First-principles data

(001) ullmannite-type BiIrTe surface, 6.5 Å thick layer | r2SCAN+SOC | EA: 4.31 eV
Zr₅Te₄ (I4/m, #87) | r2SCAN+SOC (remark: doubtful: it includes the strain energy of another functional's geometry) | formation enthalpy: -0.96 eV per atom
Sn₄HfSSe₉ (Cm, #8) | EV93 | harmonic mean of the directional hole effective masses: 0.393 m_0
SnPdSc (P6̄2m, #189) | r2SCAN | density of states within about 0.4 eV of the Fermi energy: 0.372 states/eV per atom
(100) Al₂Ga₃InN₆ surface (C2, #5), 4.8 Å thick layer | r2SCAN | specific surface energy: 2.21 J m⁻²
orthorhombic ZnSiN2 (Pna21), Sn substituting for Si, 1 in 8 | DD-RSH-CAM | theoretical largest spacing between adjacent energy levels near the Fermi level: 5.075 eV | theoretical E_gap (HOMO-LUMO): 5.075 eV
BiAlMg₂O₆ (R3, #146) | r2SCAN | theoretical largest spacing between adjacent energy levels near the Fermi level: 3.712 eV | theoretical E_gap (HOMO-LUMO): 2.132 eV
Cr4ZnC2P (P-6m2), (11-20) surface, 5.7 Å film | HISS | theoretical band gap: 0.00 eV